DFT results

formula  symmetry  system  theory  result
PtCu2(001) surface  I41/amd  film thickness 5.6 Å  HSE12s  vacuum work function 5.24 eV
NbW2C3  P-6m2  nitrogen-on-carbon substitution (N_C) (next to 6 W), 1/12 substitution  r2SCAN  ΔE_sub -1.49 eV